Crystal; Space group; Case; Method; Remark; Result
TiS₂; I4/m; -; DFT (r2SCAN); without LO-TO splitting; ω_max(Γ) 418 cm^-1
SrOBr; C2/m; in the CaOBr lattice; rVV10; -; calculated electronic band gap 2.57 eV
TiSiO4; I41/amd; -; vdW-DF-cx; -; calculated electronic band gap 2.74 eV
IrNb; P4/mmm; -1.5% [100] uniaxial strain; OFR2; -; "density of states within about 0.2 eV of the Fermi energy 0.816 states/eV per atom; mean Fermi speed 6.230 10⁵ m/s; energy difference ΔE with respect to the unstrained lattice 4.582 meV/atom; σ (uniaxial, tension positive) -5.914 GPa"
AsNS2F6; C2/m; -; r2SCAN+D3(BJ); -; atomic volume 15.5 Å³ per atom
MoW₂; Fmmm; -; DFT (PBEsol); -; electrical resistivity at 300 K 5.7 micro-ohm cm
ZnAgAu₂; P4/mmm; under 8 GPa; PET-OMAD-S (machine-learned potential); without LO-TO splitting; ω_max(Γ) 204 cm^-1
ordered Al₀.₇₅Ga₀.₂₅O; P1; +2.4% [001] uniaxial strain; DFT (PBEsol); -; calculated electronic band gap 2.26 eV